First-principles data

| compound | symmetry | method | remark | top optical phonon [cm-1] |
|---|---|---|---|---|
| Sc2VN3 | P-3m1 | PET-MAD-S 1.6 (machine-learned potential) | without LO-TO splitting | 663 |
| Ga2Al3P4As | #160 | PET-OMat-S (machine-learned potential) | without LO-TO splitting | 442 |
| TiNbSi4 | Amm2 | PET-OMat-S (machine-learned potential) | without LO-TO splitting | 437 |
| NbRuAl2 | #119 | PET-OMAD-S (machine-learned potential) | without LO-TO splitting | 369 |
| InGaNAs | #156 | PET-OMAD-S (machine-learned potential) | without LO-TO splitting | 529 |
| Na3Ag2Cl5 | #71 | PET-OMat-S (machine-learned potential) | without LO-TO splitting | 203 |
| NaAg2SbS4 | I-42m | DFT (LDA) | without LO-TO splitting | 360 |
| Sr4In2PN | Amm2 | DFT-PBE | without LO-TO splitting | 333 |